Simulation summary

* AuAsO4 (space group C2/c, monoclinic): r2SCAN with HSE06 band edges p-type doping limit above the VBM 0.46 eV